Computed values

| compound | case | method | remark | ¹¹⁵In quadrupole coupling C_Q (eQV_zz/h) [MHz] |
|---|---|---|---|---|
| InGaZnO4 (amorphous, low density, 5.53 g/cm³) | In atom (bonded to 5 O; 3.34 Å from the defect) at interstitial H (charge -1; as H on metal; nearest metals In at 1.9 Å, In at 2.3 Å, Ga at 3.2 Å, In at 3.2 Å and In at 3.3 Å) | HSE06 on r2SCAN geometries | such values missed their lab check, which had only other elements; a learned potential made the glass; usually not the lowest form at this charge | 285 |